Simulation summary

cubic In<sub>2</sub>O<sub>3</sub>, defect pair of an O vacancy and N at the O position, M<sub>tot</sub> = 0 μ_B at q = +3, M<sub>tot</sub> = 1 μ_B at q = +2, metastable state at q = +2
functional: HISS
remark: one charge is never the lowest (negative U); the pair isn't bound at some charges; this method missed its lab check
(+3/+2) level relative to the valence band maximum: 3.09 eV
(+3/+2) level's depth below the conduction band minimum: 0.45 eV

Ru atom inserted into amorphous GeSe, defect charge +2, E<sub>F</sub> at mid-gap, mean over cells (lowest-energy site in each)
functional: r²SCAN+rVV10 on r²SCAN geometries
remark: not checked against measurements; a learned potential made the glass; the glass settled further in some cells
solution energy referenced to bulk Ru: 0.02 eV
solution energy relative to an isolated Ru atom: -6.65 eV

orthorhombic ZrSi<sub>2</sub> in #63, Os at the Zr position
functional: RPBE on r²SCAN geometries
remark: not checked against measurements
solution energy of Os relative to bulk Os and bulk Zr: 3.17 eV

isolated Sb adatom at the A step of stepped Al(111) (square microfacet)
functional: transition-state theory on PBEsol with r²SCAN+rVV10's prefactor
remark: the same calculation in r2SCAN+rVV10 missed its lab check on barriers
single-path hop rate of a step-attached adatom along the step foot at 25 °C: 1.9e+06 s⁻¹
single-path hop rate of a step-attached adatom along the step foot at 100 °C: 3e+07 s⁻¹
single-path hop rate of a step-attached adatom along the step foot at 250 °C: 7.3e+08 s⁻¹
single-path hop rate of a step-attached adatom along the step foot at 400 °C: 4.2e+09 s⁻¹

clean InN(0001)-2×2 with In adatoms, reaction NH2N(CH3)2(g) → NH2* + N(CH3)2* (dissociative adsorption; NH2 goes to the In rest atom and N(CH3)2 to the In adatom) at an adatom and the nearest rest atom (bare In and bare In), 1.30 nm² cell
functional: transition-state theory on RPBE//r²SCAN+rVV10
remark: r2SCAN+rVV10 missed its lab check on barriers; its electronic state is in doubt; the surface has already gained unpaired spins
log10 k (s⁻¹) for barrier crossing from the adsorbed state, 400 °C: 8.7
log10 k (s⁻¹) for barrier crossing from the adsorbed state, 550 °C: 9.6
log10 k (s⁻¹) for barrier crossing from the adsorbed state, 700 °C: 10.2

diffusion of the pair of substitutional Ta and a vacancy on Al sites in bulk L12 Al3Sc
functional: RPBE
remark: not checked against measurements
migration energy: 1.52 eV

gas-phase conversion of MoO<sub>2</sub>(NH<sub>2</sub>)Cl to MoO<sub>2</sub>(NH<sub>2</sub>)<sub>2</sub> via protonolysis by NH<sub>3</sub> with release of HCl
functional: transition-state theory with Eckart tunneling on ωB97M-V//ωB97X-D3(BJ)
remark: this method missed its lab check on rates
log10 of the high-pressure-limit rate constant (cm³ molecule⁻¹ s⁻¹) at 100 °C: -21.7
log10 of the high-pressure-limit rate constant (cm³ molecule⁻¹ s⁻¹) at 200 °C: -19.9
log10 of the high-pressure-limit rate constant (cm³ molecule⁻¹ s⁻¹) at 300 °C: -18.7
log10 of the high-pressure-limit rate constant (cm³ molecule⁻¹ s⁻¹) at 400 °C: -17.9

4H-SiC(0001) with 1 ML OH (one per top Si atom), reaction O-H* + SiH3(NiPr2) → O-SiH3* + HNiPr2 (first ligand exchange), cell cross-section 0.98 nm² parallel to the surface
functional: r²SCAN+rVV10
remark: on the hexagonally stacked one of this polytype's two terraces
ΔZPE‡ (transition state minus adsorbed state): -0.08 eV
ZPE(TS) − ZPE(separated reactants): -0.08 eV
ΔE<sub>ZPE</sub> of adsorption, prior to reaction: 0.00 eV
ΔZPE of reaction (separated reactants → separated products): 0.03 eV

gaseous Mo(C6H6)(CO)2, name: (benzene)dicarbonylmolybdenum
functional: binary-encounter-Bethe (BEB) theory on G0W0 levels//ωB97X-D3(BJ)
remark: not checked against measurements
maximum total electron ionization cross section σ<sub>max</sub>: 27.7 Å²
energy of the electron-impact ionisation cross-section maximum: 74 eV

α-cristobalite SiO<sub>2</sub>(101) slab with 4.9 single Si–OH groups per square nanometer of surface, reaction O-AlEt2* + N2O → O-AlEt(OEt)* + N2 (oxidant's insertion; following O-H* + AlEt3 → O-AlEt2* + C2H6; the grafted Al is bonded to one O and one OH of the surface), calculated in a cell of 1.63 square nanometers
functional: transition-state theory on r²SCAN+rVV10
remark: not checked against measurements
log10 k for the surface reaction of the adsorbed reactant (k in s⁻¹, 300 °C): -0.3
log10 k for the surface reaction of the adsorbed reactant (k in s⁻¹, 400 °C): 1.6

second transition state in the aqueous cleavage of the Si-O bond of SiF3-OHf(OH)3 (a cluster model of a silicate of Hf) by acid hydrolysis with H3O⁺, 3 further explicit waters, etchant at 1 mol/L, associative path; at this point: 2 H transfers
functional: ωB97M-V/SMD//B3LYP-D4
WBI(Si–O_leaving): 0.66
IAO partial charge of the central Si: 1.99 e
leaving-oxygen IAO charge: -0.90 e

zircon-type HfSiO<sub>4</sub>, defect pair of an O vacancy and Al at the Si position, charge 0, spin 1/2, about Cs symmetry, nucleus: Al with 3 O at 1.72 Å, part of the defect and with the most spin
functional: r²SCAN on HSE06 geometries
²⁷Al quadrupolar coupling constant: 12.4 MHz
atomic spin population (Voronoi partitioning): 0.409 electrons